First-principles data

CuNiPtS4 (space group Imma); DFT (r2SCAN); copper electric field gradient (V_zz): 0.27 ×10²¹ V/m²; Cu-site field-gradient asymmetry parameter: 0.75; modulus of the copper nuclear quadrupole coupling e²Qq/h: 1.43 MHz; frequency of the uppermost Cu NQR line: 0.780 MHz; nickel electric field gradient (V_zz): -2.02 ×10²¹ V/m²; Ni-site field-gradient asymmetry parameter: 0.22
YCu2AlSi (space group I4mm); DFT (r2SCAN); aluminum electric field gradient (V_zz): 0.05 ×10²¹ V/m²; Al-site field-gradient asymmetry parameter: 0.00; modulus of the aluminum nuclear quadrupole coupling e²Qq/h: 0.178 MHz; frequency of the uppermost Al NQR line: 0.053 MHz; silicon electric field gradient (V_zz): 1.50 ×10²¹ V/m²; Si-site field-gradient asymmetry parameter: 0.00
Fr4H2S (space group I-42d); r²SCAN+rVV10; sulfur electric field gradient (V_zz): 0.53 ×10²¹ V/m²; S-site field-gradient asymmetry parameter: 0.00; modulus of the sulfur nuclear quadrupole coupling e²Qq/h: 0.888 MHz; frequency of the uppermost S NQR line: 0.444 MHz
AgInS2 (space group R-3m); DFT (r2SCAN); silver electric field gradient (V_zz): -21.6 ×10²¹ V/m²; Ag-site field-gradient asymmetry parameter: 0.00; indium electric field gradient (V_zz): 1.54 ×10²¹ V/m²; In-site field-gradient asymmetry parameter: 0.00; modulus of the indium nuclear quadrupole coupling e²Qq/h: 28.8 MHz; frequency of the uppermost In NQR line: 4.80 MHz
MgSn(AsO4)2 (space group C2/m); DFT (r2SCAN); arsenic electric field gradient (V_zz): -8.87 ×10²¹ V/m²; As-site field-gradient asymmetry parameter: 0.04; modulus of the arsenic nuclear quadrupole coupling e²Qq/h: 66.7 MHz; frequency of the uppermost As NQR line: 33.4 MHz
Fr2NaLaAt6 (space group Fm-3m); r²SCAN+rVV10; francium electric field gradient (V_zz): 0.00 ×10²¹ V/m²; sodium electric field gradient (V_zz): 0.00 ×10²¹ V/m²; lanthanum electric field gradient (V_zz): 0.00 ×10²¹ V/m²; astatine electric field gradient (V_zz): 17.6 ×10²¹ V/m²; At-site field-gradient asymmetry parameter: 0.00
Sc7GaI12 (space group R-3); r²SCAN+rVV10; gallium electric field gradient (V_zz): -0.159 ×10²¹ V/m²; Ga-site field-gradient asymmetry parameter: 0.21; modulus of the gallium nuclear quadrupole coupling e²Qq/h: 0.657 MHz; frequency of the uppermost Ga NQR line: 0.331 MHz
Sc2ZrGaO (space group P4/mmm); DFT (r2SCAN); oxygen electric field gradient (V_zz): 2.12 ×10²¹ V/m²; O-site field-gradient asymmetry parameter: 0.00; modulus of the oxygen nuclear quadrupole coupling e²Qq/h: 1.31 MHz; frequency of the uppermost O NQR line: 0.393 MHz
YVRu2 (space group P4/mmm); DFT (r2SCAN); yttrium electric field gradient (V_zz): -5.39 ×10²¹ V/m²; Y-site field-gradient asymmetry parameter: 0.00; vanadium electric field gradient (V_zz): -0.43 ×10²¹ V/m²; V-site field-gradient asymmetry parameter: 0.00; modulus of the vanadium nuclear quadrupole coupling e²Qq/h: 0.547 MHz; frequency of the uppermost V NQR line: 0.117 MHz
NaTl2PaTe4 (space group P2/m); r²SCAN+rVV10; sodium electric field gradient (V_zz): -0.132 ×10²¹ V/m²; Na-site field-gradient asymmetry parameter: 0.76; modulus of the sodium nuclear quadrupole coupling e²Qq/h: 0.332 MHz; frequency of the uppermost Na NQR line: 0.182 MHz
CoNi (space group P-3m1); DFT (r2SCAN); cobalt electric field gradient (V_zz): 1.11 ×10²¹ V/m²; Co-site field-gradient asymmetry parameter: 0.00; modulus of the cobalt nuclear quadrupole coupling e²Qq/h: 11.3 MHz; frequency of the uppermost Co NQR line: 2.41 MHz; nickel electric field gradient (V_zz): 0.08 ×10²¹ V/m²; Ni-site field-gradient asymmetry parameter: 0.00
Sr2IO6 (space group P4/mnc); DFT (r2SCAN); strontium electric field gradient (V_zz): 7.67 ×10²¹ V/m²; Sr-site field-gradient asymmetry parameter: 0.40; modulus of the strontium nuclear quadrupole coupling e²Qq/h: 56.6 MHz; frequency of the uppermost Sr NQR line: 9.31 MHz; iodine electric field gradient (V_zz): -3.28 ×10²¹ V/m²; I-site field-gradient asymmetry parameter: 0.00